Na₂Bi₂SeS₃ (space group Imm2, no. 44)
functional: SevenNet-l3i5 (machine-learned potential)
remark: doubtful: the cell and its end members may not have kept one structure
mixing enthalpy with respect to I41/amd NaBiS₂ and I41/amd NaBiSe₂: 8.047 meV/atom